Calculated properties

Formula & Space group & System & Theory & Result \\
\hline
SrCaC2H4O6Cl2 & Cm & - & MACE-MPA-0 (machine-learned potential) & modulus of rigidity (Hill average) 15.99 GPa; aggregate Young's modulus Y (VRH) 41.19 GPa; max. Γ phonon freq. (computed cell) 3326 1/cm; ΔE_mix vs. C2/m CaCH₂O₃Cl and C2/m SrCH₂O₃Cl 1.050 meV per atom; Poisson's ratio (Voigt–Reuss–Hill average) 0.288; aggregate compressional wave velocity VP 4.643 km s⁻¹ \\
stannite-type Cu₂CdSnSe₄ & - & Snᵢ× defect, 32-atom supercell, elemental reference states & PET-OMat-S+D3(BJ) (machine-learned potential) & formation enthalpy 1.63 eV \\